Within r2SCAN+rVV10, a (112̄0)-oriented surface of Co₃Cu₄ [R3m] (thickness t = 5.0 Å) is found to have a work function of 4.48 eV. Within rVV10, a sheet of Ta2ReS5Se [Cm] (2 layers) (remark: doubtful) is found to have a work function of 6.03 eV. A thin (101̄0)-oriented layer of Sc₆Zr₂Ag (around 15 Å in thickness, indices relative to the ordered structure's axes, outermost Sc exchanged for Hf) was studied in HSEsol, where its work function equals 3.89 eV. Within vdW-DF-cx, a (110)-oriented surface of Ta₅Fe [P4/mmm] (thickness t = 6.7 Å) is found to have a work function of 4.25 eV. A thin (001)-oriented layer of Li₂CuSn₂ (~10 Å thick) was studied in HSE06 hybrid DFT, where its work function equals 3.91 eV. A (0001)-oriented surface of Co₂AgSn₄ [R3̄m] (thickness t = 9.0 Å) was studied in BEEF-vdW, where its work function equals 4.33 eV. Within HSE06 hybrid DFT, a (101̄0)-oriented surface of TaMoSi [P6̄2m] (thickness t = 6.0 Å) is found to have a work function of 4.57 eV. Within DFT (PBEsol), a (100)-oriented surface of Ce₂Pd₂Cd [P4/mbm] (thickness t = 11.5 Å) is found to have a work function of 2.89 eV. Within DFT (PBEsol), the (101) surface of Mg4HfAg5 [P4/mmm] (12.5 Å film) is found to have a work function of 3.91 eV. A (010)-oriented surface of Mg₂Pt₃Pd₈ [P1̄] (thickness t = 5.9 Å) was studied in HSE06 hybrid DFT, where its work function equals 4.53 eV. Within r2SCAN+SOC, a (010)-oriented surface of Ti₅Sb [Cmmm] (thickness t = 13.0 Å) is found to have a work function of 4.42 eV. The (110) surface of Mg3IrAu2 [P4/mmm] (4.4 Å film) was studied in DFT (PBEsol), where its work function equals 3.65 eV.